Calculated properties

TlAgNiF₄ (space group I4mm) was studied in r2SCAN, where its maximum site-projected spin moment equals 1.768 μ_B.